{"compound": "NaTbTe2", "space_group": "R-3m", "method": "HSE06", "largest local spin magnetic moment μ_spin [μB]": 5.916}
{"compound": "CaFeSi2O6 hedenbergite", "system": "spins ferromagnetic", "method": "LAK", "largest local spin magnetic moment μ_spin [μB]": 3.696}
{"compound": "BaLuCr2O6", "space_group": "P1", "method": "r²SCAN", "largest local spin magnetic moment μ_spin [μB]": 2.730}
{"compound": "CuS2O7", "space_group": "P-1", "system": "at 3 GPa", "method": "B3PW91", "largest local spin magnetic moment μ_spin [μB]": 0.795}